compound & symmetry & functional & B_0 [GPa] \\
\hline
Ca21Bi8Br18 & Fm-3m, No. 225 & r²SCAN & 22 \\